## clean copper (100) surface, ordered monolayer of the phosphonic acid C2H7O3P (R-PO(OH)2 → RPO3H* + ½ H2, R = ethyl)
optB88-vdW on rev-vdW-DF2 geometries results
remark: this kind of calculation missed its lab check; at one density or more, a proton has passed between the heads, so the equation gives their average form
packing density with the lowest energy per molecule (out of 3.94, 4.51 and 5.26): 5.26 molecules/nm²